r2SCAN+rVV10 with HSE06 band edges predicts that Immm Nb3B4(001) on Pnma SrCaGe(100) (remark: this method failed a lab check: a barrier's change between two metals on one substrate) has an electron barrier of 0.49 eV and a hole barrier of 0.37 eV.
HSE06 + spin-orbit coupling predicts that the Cd0.375Zn0.625Se–Mg0.4375Cd0.5625S heterointerface grown on Cd0.375Zn0.625Se(001) has an electron barrier from the first layer into the second of 0.163 eV, a hole barrier from the first layer into the second of 0.931 eV, a calculated first layer's gap of 1.853 eV and a calculated second layer's gap of 2.946 eV.
dielectric-dependent PBE0 predicts that the 1L-MoTe₂/amorphous Hf₀.₆La₀.₄O₁.₈ interface (remark: a learned potential made the glass; this method failed its lab check) has a calculated insulator gap of 5.834 eV.
r2SCAN with HSE06 band edges gives amorphous ZrO₂ with a crystalline Nb₃AlN₄ overlayer, with 7 interfacial O atoms per nm² (remark: a learned potential made the glass; doubtful) a hole barrier of 3.196 eV.